Computed values

Crystal	Space group	Functional	Resistivity rise at 300 K [% per K]	Resistivity at 77 K [μΩ cm]	Resistivity of 8nm wire along best of three axes at 300 K [μΩ cm]	Current weighted mean free path at 300 K [nm]	Drude lifetime at 300 K [fs]	Electronic thermal conductivity by Wiedemann Franz at 300 K [W/(m K)]
BaRh2Sn2	I4/mmm	r2SCAN	0.34	5.0	29	12	17	31
NiScSi3	Cmmm	r2SCAN	0.38	2.7	30	8.8	11	31
Al4AuPt	P4/mmm	PBEsol + SOC	0.38	1.1	20	13	12	92
Sc5AsS4	Immm	r2SCAN	0.36	4.8	41	3.8	5.2	23
Sc2SiS	Cmcm	r2SCAN	0.39	4.1	42	6.0	14	19
tungsten diphosphide	Cmc2_1	PBEsol + SOC	0.42	3.5	64	15	25	19
omega-zirconium	-	r2SCAN	0.35	7.0	53	3.7	7.5	18
Ta2CrB2	P4/mbm	PBEsol + SOC	0.43	2.6	35	11	30	26
B11 CuTi	-	r2SCAN	0.38	2.3	27	6.3	14	39
zirconium silicon selenide	P4/nmm	r2SCAN	0.40	2.1	96	39	55	34
NiSi2	Fm-3m	r2SCAN	0.39	1.4	23	14	15	63
PtMnTi2	P4/mmm	PBEsol + SOC	0.36	6.4	41	3.4	7.6	20